Calculated properties

Q: What does r2SCAN give for LaHf4Zn8 (space group P6/mmm) (remark: the magnetic order is undecided)?
A: The magnitude of the spin polarisation of the Fermi-level density of states is 16 % and the E(lowest non-FM order) − E(FM) is 4 meV per magnetic atom.

Q: What does r2SCAN give for ThFe2Ge2 (space group I4/mmm)?
A: The magnitude of the spin polarisation of the Fermi-level density of states is 0.0 %.

Q: What does r2SCAN give for FeNa3O2 (space group C2/m)?
A: The magnitude of the spin polarisation of the Fermi-level density of states is 49 %.

Task: estimate the r2SCAN result for Ge2Mn2Y (space group I4/mmm).
Answer: magnitude of the spin polarisation of the Fermi-level density of states 0.0 %

Task: estimate the r2SCAN result for B2Co3Sc (space group P6/mmm).
Answer: magnitude of the spin polarisation of the Fermi-level density of states 5 % and E(lowest non-FM order) − E(FM) -7 meV per magnetic atom

Task: estimate the r2SCAN+rVV10 result for Cl3CsSc (space group P6_3/mmc).
Answer: magnitude of the spin polarisation of the Fermi-level density of states 45 %

Task: estimate the r2SCAN result for BaRhO3 (space group Pm-3m).
Answer: magnitude of the spin polarisation of the Fermi-level density of states 75 % and E(lowest non-FM order) − E(FM) 11 meV per magnetic atom

Q: What does r2SCAN give for CoGeLa (space group P4/nmm)?
A: The magnitude of the spin polarisation of the Fermi-level density of states is 0.0 %.